First-principles data

Crystal; Space group; System; Functional; Volume in PBEsol [Å³ per atom]; Formation energy in PBEsol [eV per atom]
PbSnTe₄; P3m1, #156; compare: mixture; PBEsol; 31.15; -0.108
Lu6(BO3)4(CO3)2(C2O4); P21/c; compare: mixture; PBEsol; 12.30; -2.641
LiSn₃; F4̄3m, #216; compare: mixture; PBEsol; 28.46; -0.104
LuHg₈Ga; R3̄m, #166; compare: mixture; PBEsol; 22.27; -0.109